Computed values

- monoclinic zirconium dioxide [P2₁/c, #14], substitutional tantalum impurity at the zirconium site adjacent to a substitutional hafnium impurity at the zirconium site: HSE06 hybrid DFT M_tot (q = +1) 0 μ_B, M_tot (q = 0) 1 μ_B
- Y₂MnCrO₆ [P2₁/c, #14], (111) facet, top layer O, then 3 O, from the bulk band edges: r2SCAN+U electron affinity 4.37 eV
- praseodymium scandium borate [C2/c, #15], (11-1) facet, top layer O, then 2 O: r2SCAN meta-GGA specific surface energy 0.91 J m-2
- LaSb₅O₁₂ [R-3m, #166], lanthanum vacancy, growth conditions most conducive to defect formation: r2SCAN with HSE06 band edges (remark: further charges may be stable) ΔHf (EF = E_VBM + Eg/2) 2.95 eV
- Y2Co(SO4)2(TeO3)2 [P-1], (010) surface, ending in O over O and OTe: r2SCAN+U isotropic part of the surface stress tensor (positive for tension) 0.3 N/m
- Sr2Rh3Ir [R-3m], (01-12) surface, ending in half a plane of Rh over Sr: r2SCAN meta-GGA isotropic part of the surface stress tensor (positive for tension) 1.6 N/m
- AgAlTeS [Cc], (110) surface, ending in Ag over Te and, on the other side, ending in Te over Al: r2SCAN+rVV10 mean specific surface energy 0.48 J m-2, half the trace of the mean surface stress tensor (tensile positive) 0.6 N/m
- LuAsO4 [I41/amd], (110) surface, ending in 2 O over LuAs: r2SCAN meta-GGA occupied surface-state level above the bulk VBM 0.51 eV, isotropic part of the surface stress tensor (positive for tension) 2.0 N/m
- monoclinic hafnia [P2₁/c, #14], substitutional lutetium impurity at the hafnium site adjacent to a substitutional carbon impurity at the oxygen site: HSE06 hybrid DFT (remark: the host may rearrange around C_O–Lu_Hf(+5); C_O–Lu_Hf(+5) may not be converged; shallow levels aren't counted) highest stable charge state 5 e
- barium hydroxide iodide [Pnma, #62], (100) facet, top layer I, then O: r2SCAN+rVV10 change in distance of the outermost I atoms from the slab midplane on relaxation -0.08 Å
- AgCuCdSiSe₄ [I-4, #82], (001) facet, top layer Cu (out of AgCu), then 2 Se, from the bulk band edges: r2SCAN meta-GGA electron affinity 4.38 eV
- Zr2NiAl3 [R-3m], (01-12) surface, ending in NiAl over Zr: r2SCAN meta-GGA electron work function 4.41 eV
- rutile stannic oxide, oxygen vacancy adjacent to a substitutional niobium impurity at the tin site: HSE06 hybrid DFT (remark: shallow levels aren't counted) highest stable charge state 3 e, lowest stable net charge 1 e
- Y3TaO7 [C2221], Mg on Y's site, site 8c at 0.23 0.27 0.26, in the growth that favours it most: r2SCAN with HSE06 band edges (remark: further charges may be stable) E_form at the VBM (q = +3) -0.63 eV, E_form at the VBM (q = +2) -0.08 eV, E_form at the VBM (q = +1) 0.91 eV, E_form at the VBM (q = -1) 3.03 eV
- CuMnSbO₆ [P4₂nm, #102], (100) facet, top layer 3 O, then CuMnSb, pattern: 2 of 2 that end so, from the bulk band edges: r2SCAN+U E_vac − E_VBM 7.91 eV
- Hg₂Cd₂ZnSe₅ [I-4m2, #119], (1110) facet, top layer Hg₂Cd₂ZnSe₅, then Hg₂Cd₂ZnSe₅: r2SCAN+rVV10 specific surface energy 0.41 J m-2
- YSc₂In₃Se₆ [C2/m, #12], (131) facet, top layer 2 Se, then YSc₂In₃Se₂, from the bulk band edges: r2SCAN+rVV10 electron affinity 3.13 eV
- scheelite-type rubidium periodate, substitutional chlorine impurity at the oxygen site: r2SCAN with HSE06 band edges (+/0) CTL above the VBM 2.55 eV, (+/0) CTL below the CBM 2.02 eV, (0/-) CTL above the VBM 2.58 eV, (0/-) CTL below the CBM 1.98 eV
- TaOI2 [C2/m], O vacancy: r2SCAN+rVV10 with HSE06 band edges emission bandwidth at 300 K for electron capture by a center of charge +2 0.41 eV
- nickel bismuthide [Cmcm, #63], dilute Mn impurity: r2SCAN meta-GGA (remark: it replaces Ni; with a chemical potential of 0.0 eV for the replaced atom) enthalpy of solution from the pure element 0.02 eV
- 3C-silicon carbide, interstitial hydrogen adjacent to a substitutional aluminum impurity at the silicon site: HSE06 hybrid DFT binding energy for EF = Ev + Eg/2 (positive if bound) 1.20 eV, binding energy for n-type limit, EF = Ec (positive if bound) 0.23 eV
- Y2P4O13 [C2221], (010) surface, ending in 2 O over P2O2, from the bulk band edges: r2SCAN meta-GGA electron affinity 2.41 eV
- Y3Ni2Ge3 [Cmcm], (100) surface, ending in Y3Ni2Ge3 over Y3Ni2Ge3: r2SCAN meta-GGA change in distance of the outermost Y atoms from the slab midplane on relaxation -0.04 Å, change in distance of the outermost Ni atoms from the slab midplane on relaxation -0.18 Å
- monoclinic gallium(III) oxide, substitutional zinc impurity at the gallium site adjacent to a substitutional lithium impurity at the gallium site: PBE0 (0/-) CTL above the VBM 2.01 eV, (-/2-) CTL above the VBM 2.21 eV, (2-/3-) CTL above the VBM 2.68 eV